Computed values

Task: estimate the EAM (force field) result for Ag3Cu3Al2 (R-3m) (-1.2% (0001) biaxial strain).
Answer: V/N 15.1 Å³/atom

In experiments on HfTiO4 (orthorhombic, Pbcn), the optical gap is 3.42 eV (film, as deposited, indirect allowed transition, XPS Hf:Ti 0.48:0.52, optical absorption).
Task: estimate the B3LYP result for HfTiO4 (C2).
Answer: computed VBM–CBM gap 4.29 eV